Simulation summary

When L12 NbRh₃ is calculated with r²SCAN+SOC, the DOS within ~0.2 eV of EF is 0.525 states/eV per atom and the average vF is 5.453 10⁵ m/s. When CaMg₆Y [P6̄m2] is calculated with r²SCAN, the DOS within ~0.2 eV of EF is 0.690 states/eV per atom. We ran MS0 on TiMoS₄ [R3m] (with the lattice vectors of ZrMoS₄) and found that its DOS within ~0.2 eV of EF is 0.362 states/eV per atom. When TiPtCu [P4/nmm] is calculated with r²SCAN, the DOS within ~0.2 eV of EF is 0.380 states/eV per atom. When Mg5In [P-62m] is calculated with revTPSS, the DOS within ~0.2 eV of EF is 0.470 states/eV per atom. When PdAg₅ [Cmmm] is calculated with r²SCAN, the DOS within ~0.2 eV of EF is 0.241 states/eV per atom. We ran PBEsol on CoAsTe [Pmn2₁] (with the lattice vectors of IrAsTe) and found that its DOS within ~0.2 eV of EF is 0.306 states/eV per atom. We ran r²SCAN on LaNiSn [P6₃/mmc] (remark: doubtful: it relaxed to a cell whose proportions differ from the given one's by over 8%) and found that its DOS within ~0.2 eV of EF is 1.214 states/eV per atom.